Calculated properties

## In vacancy near the Al<sub>2</sub>O<sub>3</sub>/cation-terminated In<sub>0.5</sub>Ga<sub>0.5</sub>As(001) interface, 3.3 Å into the In0.5Ga0.5As from interface 2, the lower cation-terminated (001) face of In0.5Ga0.5As against Al2O3, at a site bonded to 4 As
HISS results
remark: one site in one model; the defect moves or rebonds away from this site; includes a wider rearrangement of the stack; not converged with the cell's size; the same calculation in HSE06 missed its lab check
transition level above valence band of In0.5Ga0.5As (+3/-1): 0.32 eV